First-principles data

According to PBEsol, MoCa3O6 (R-3) has a shear modulus of 50 GPa and a Young's modulus of 131 GPa. According to RPA, on RPBE's structures, GaNbRh2(112) surface (I4/mmm) (sites: 1) has an adsorption energy of H in the RPA of -0.54 eV. At the r2SCAN level, Si3As2H6 (I213) shows a shear modulus of 2 GPa and a Young's modulus of 5 GPa. According to r2SCAN, Pr2Sr2O5 (R-3m) has a formation energy of -3.30 eV/atom. According to r2SCAN, Zn5BeAu3Cu6 (Imm2) has a formation energy of -0.12 eV/atom. At the r2SCAN level, wolframite-type GaTaO4 (P2/c) shows an electron self-trapping energy of 0.28 eV and a depth of the self-trapped electron's level of 1.32 eV. According to r2SCAN, a neutral O vacancy in CaPb2MgO6 (R3) has a change of the net moment by a vacancy of 0.00 μB. At the r2SCAN level, Nb3O7 (C2/m) shows a mean surface energy of the equilibrium shape of 0.83 J/m², a share of the equilibrium shape on its main form of face of 38 %, a flatness of the equilibrium shape of 1.27, an elongation of the equilibrium shape of 1.09, a sphericity of the equilibrium shape of 0.87 and a formation energy of a 5 nm particle of -2.763 eV per atom.